Simulation summary

At the DFT (r2SCAN) level, Sc<sub>6</sub>NiSb<sub>2</sub> in P-62m shows an imaginary dielectric function ε<sub>2</sub> (interband only) at 0.5 eV of 35, an imaginary dielectric function ε<sub>2</sub> (interband only) at 0.75 eV of 28, an imaginary dielectric function ε<sub>2</sub> (interband only) at 1 eV of 26, an imaginary dielectric function ε<sub>2</sub> (interband only) at 1.25 eV of 25, an imaginary dielectric function ε<sub>2</sub> (interband only) at 1.5 eV of 20 and an imaginary dielectric function ε<sub>2</sub> (interband only) at 2 eV of 11.
At the DFT (r2SCAN) level, VRhIr<sub>2</sub> in Amm2 shows an imaginary dielectric function ε<sub>2</sub> (interband only) at 3 eV of 33 and an imaginary dielectric function ε<sub>2</sub> (interband only) at 5 eV of 9.8.
According to r2SCAN+rVV10, Ba<sub>3</sub>Au<sub>2</sub>Bi<sub>4</sub> in C2/m has an imaginary dielectric function ε<sub>2</sub> (interband only) at 0.5 eV of 37, an imaginary dielectric function ε<sub>2</sub> (interband only) at 0.75 eV of 16, an imaginary dielectric function ε<sub>2</sub> (interband only) at 1 eV of 12, an imaginary dielectric function ε<sub>2</sub> (interband only) at 1.25 eV of 13, an imaginary dielectric function ε<sub>2</sub> (interband only) at 1.5 eV of 18 and an imaginary dielectric function ε<sub>2</sub> (interband only) at 2 eV of 17.
According to DFT (r2SCAN), HfNi<sub>15</sub>Si<sub>4</sub> in P4/mmm has an imaginary dielectric function ε<sub>2</sub> (interband only) at 3 eV of 11 and an imaginary dielectric function ε<sub>2</sub> (interband only) at 5 eV of 8.7.
According to DFT (r2SCAN), InGa7Sn2 in Cmmm has an imaginary dielectric function ε<sub>2</sub> (interband only) at 3 eV of 10 and an imaginary dielectric function ε<sub>2</sub> (interband only) at 5 eV of 2.2.
At the DFT (r2SCAN) level, Cr2C in P-3m1 shows an imaginary dielectric function ε<sub>2</sub> (interband only) at 3 eV of 18 and an imaginary dielectric function ε<sub>2</sub> (interband only) at 5 eV of 9.5.
At the DFT (r2SCAN) level, Mg<sub>4</sub>In<sub>3</sub> in P6<sub>3</sub>/m shows an imaginary dielectric function ε<sub>2</sub> (interband only) at 3 eV of 3.9 and an imaginary dielectric function ε<sub>2</sub> (interband only) at 5 eV of 0.86.
At the DFT (r2SCAN) level, Ca<sub>3</sub>Mg<sub>2</sub>Zn<sub>7</sub> in R-3m shows an imaginary dielectric function ε<sub>2</sub> (interband only) at 3 eV of 6.5 and an imaginary dielectric function ε<sub>2</sub> (interband only) at 5 eV of 4.5.
At the DFT (r2SCAN) level, YTi<sub>2</sub>Ge<sub>2</sub> in I4/mmm shows an imaginary dielectric function ε<sub>2</sub> (interband only) at 0.5 eV of 24, an imaginary dielectric function ε<sub>2</sub> (interband only) at 0.75 eV of 20, an imaginary dielectric function ε<sub>2</sub> (interband only) at 1 eV of 21, an imaginary dielectric function ε<sub>2</sub> (interband only) at 1.25 eV of 19, an imaginary dielectric function ε<sub>2</sub> (interband only) at 1.5 eV of 17 and an imaginary dielectric function ε<sub>2</sub> (interband only) at 2 eV of 19.
At the DFT (r2SCAN) level, Al shows an imaginary dielectric function ε<sub>2</sub> (interband only) at 0.5 eV of 21, an imaginary dielectric function ε<sub>2</sub> (interband only) at 0.75 eV of 52, an imaginary dielectric function ε<sub>2</sub> (interband only) at 1 eV of 56, an imaginary dielectric function ε<sub>2</sub> (interband only) at 1.25 eV of 22, an imaginary dielectric function ε<sub>2</sub> (interband only) at 1.5 eV of 17 and an imaginary dielectric function ε<sub>2</sub> (interband only) at 2 eV of 39.
According to r2SCAN+rVV10, PdSn<sub>4</sub>As<sub>2</sub> in C2/m has an imaginary dielectric function ε<sub>2</sub> (interband only) at 0.5 eV of 24, an imaginary dielectric function ε<sub>2</sub> (interband only) at 0.75 eV of 20, an imaginary dielectric function ε<sub>2</sub> (interband only) at 1 eV of 17, an imaginary dielectric function ε<sub>2</sub> (interband only) at 1.25 eV of 17, an imaginary dielectric function ε<sub>2</sub> (interband only) at 1.5 eV of 21 and an imaginary dielectric function ε<sub>2</sub> (interband only) at 2 eV of 23.
According to DFT (r2SCAN), NbPd12In3 in P4/mmm has an imaginary dielectric function ε<sub>2</sub> (interband only) at 3 eV of 16 and an imaginary dielectric function ε<sub>2</sub> (interband only) at 5 eV of 5.9.